Formula & Symmetry & System & Functional & Remark & Result \\
\hline
MnFeCoPd$_3$Ni$_6$ & Pm & - & r2SCAN & - & density of states within about 0.4 eV of the Fermi level 0.712 states/eV per atom; spin polarisation near the Fermi level -61.68 %; largest spin moment on one atom 3.780 μB \\
WMoO$_2$S$_2$ & P-6m2 & nitrogen substituting for sulfur (NS), 1 out of 8 & r2SCAN & - & density of states within about 0.4 eV of the Fermi level 0.188 states/eV per atom \\
RuIr$_2$NiSi$_8$ & Cmmm & - & PBEsol & - & density of states within about 0.4 eV of the Fermi level 0.363 states/eV per atom \\
ordered NbAs$_{0.5}$P$_{0.5}$ & Imm2 & neutral niobium monovacancy (VNb) (next to 2 As and 4 P), 36-site supercell & r²SCAN+SOC & - & density of states within about 0.4 eV of the Fermi level 0.422 states/eV per atom \\
TaMoTe$_4$ & P-6m2 & neutral oxygen in an interstitial position (O$_\text{i}$), 24-site supercell & rev-vdW-DF2 & doubtful: the average over energy may be far from the value at the Fermi level itself, and can even change the other way & density of states within about 0.4 eV of the Fermi level 0.427 states/eV per atom \\
Hf$_2$ZrSe$_3$Te$_3$ & P3m1 & - & PBE+D3(BJ) & - & density of states within about 0.4 eV of the Fermi level 0.266 states/eV per atom; shear modulus (Hill average) 23.91 GPa; Young's modulus (Hill average) 57.64 GPa; elastic constant C11 88.06 GPa; elastic constant C12 17.52 GPa; elastic constant C13 12.19 GPa \\
Sc$_3$Ta$_3$Cd$_2$ & P-4m2 & - & PBE & - & density of states within about 0.4 eV of the Fermi level 0.915 states/eV per atom \\
HfPtSe$_3$Te & - & phosphorus substituting for tellurium (PTe) (next to 1 Hf and 2 Pt) in a sheet, 16.7% P doping & PW91 & - & density of states within about 0.4 eV of the Fermi level 0.165 states/eV per atom \\
ThBiSe & P4/nmm & lutetium substituting for thorium (LuTh), 1 out of 8 & PBEsol & doubtful & density of states within about 0.4 eV of the Fermi level 0.537 states/eV per atom \\
NiTeSe & P3m1 & sulfur substituting for tellurium (STe), 1 out of 9 & r2SCAN & - & density of states within about 0.4 eV of the Fermi level 0.440 states/eV per atom \\
TiW$_7$ & P2/m & zirconium substituting for titanium (ZrTi), 1 out of 4 & r2SCAN & - & density of states within about 0.4 eV of the Fermi level 0.463 states/eV per atom \\
TiNbC$_2$ & P4/mmm & neutral titanium monovacancy (VTi), 32-site supercell & rev-vdW-DF2 & - & density of states within about 0.4 eV of the Fermi level 0.284 states/eV per atom \\
Ti$_3$Ni$_3$BSi$_2$ & P-62m & - & PBE & - & density of states within about 0.4 eV of the Fermi level 0.843 states/eV per atom \\
IrO$_2$ & P4$_2$/mnm & neutral oxygen monovacancy (VO), 24-site supercell & LDA & - & density of states within about 0.4 eV of the Fermi level 0.483 states/eV per atom \\
HfNbTi2O8 & Pmmm & neutral O vacancy (next to 1 Nb and 2 Ti), 36-atom cell & r2SCAN & - & density of states within about 0.4 eV of the Fermi level 0.224 states/eV per atom \\
Ta2F & Fmmm & neutral Ta vacancy, 36-atom cell & r²SCAN+rVV10 & - & density of states within about 0.4 eV of the Fermi level 0.576 states/eV per atom \\
Ge5Si2C & P3m1 & - & LDA & - & density of states within about 0.4 eV of the Fermi level 0.084 states/eV per atom \\
PtCuAl3 & P3m1 & neutral Pt vacancy, 30-atom cell & LDA & - & density of states within about 0.4 eV of the Fermi level 0.224 states/eV per atom \\
ordered Sn$_{0.5}$Ge$_{0.5}$ & F-43m & phosphorus substituting for germanium (PGe), 25% P doping & r2SCAN & doubtful & density of states within about 0.4 eV of the Fermi level 0.278 states/eV per atom \\
Ga$_3$AsSb$_2$ & P3m1 & zinc substituting for gallium (ZnGa) (next to 3 As and 1 Sb), 1 out of 12 & r2SCAN & - & density of states within about 0.4 eV of the Fermi level 0.134 states/eV per atom \\
CaCu5-type LaNi5 & P6/mmm & - & WC & - & density of states within about 0.4 eV of the Fermi level 1.128 states/eV per atom; spin polarisation near the Fermi level -31.76 %; largest spin moment on one atom 0.357 μB \\
V2NbN3 & P-6m2 & - & PBE & - & density of states within about 0.4 eV of the Fermi level 0.202 states/eV per atom \\
Li$_2$AgSn & Fm-3m & - & r2SCAN & - & density of states within about 0.4 eV of the Fermi level 0.288 states/eV per atom \\
IrMoO$_5$ & Amm2 & neutral oxygen monovacancy (VO) (next to 1 Ir and 1 Mo), biaxially strained by +1.2% in the (001) plane (ordered-cell indices), supercell of 28 atoms & PBEsol & - & density of states within about 0.4 eV of the Fermi level 0.376 states/eV per atom \\
Li2CuSn & F-43m & Ni substituting for Cu, 25% Ni & rSCAN & doubtful & density of states within about 0.4 eV of the Fermi level 0.334 states/eV per atom \\
Ta$_3$Ge$_5$Si & C2 & - & LDA & - & density of states within about 0.4 eV of the Fermi level 0.324 states/eV per atom \\
W & - & - & AM05 & - & density of states within about 0.4 eV of the Fermi level 0.476 states/eV per atom \\
LiB$_4$Ge & Pmmm & zinc substituting for lithium (ZnLi), 1 out of 4 & PBE & - & density of states within about 0.4 eV of the Fermi level 0.254 states/eV per atom \\
1T-TiS$_2$ & P-3m1 & neutral sulfur self-interstitial (S$_\text{i}$), biaxial ε$_∥$ = +1.5% on (0001), 27 atoms/cell & GFN1-xTB (tight binding) & - & density of states within about 0.4 eV of the Fermi level 0.584 states/eV per atom \\
Nb$_2$WVO$_8$ & P2/m & - & PBE & doubtful: the cell's symmetry or starting geometry may have kept it from a lower structure & density of states within about 0.4 eV of the Fermi level 0.469 states/eV per atom; spin polarisation near the Fermi level 28.43 %; largest spin moment on one atom 1.355 μB \\
CsCl-type LaZn & - & - & SCAN & - & density of states within about 0.4 eV of the Fermi level 0.925 states/eV per atom \\
Ti2CSn MAX phase & P63/mmc & - & AM05 & - & density of states within about 0.4 eV of the Fermi level 0.473 states/eV per atom \\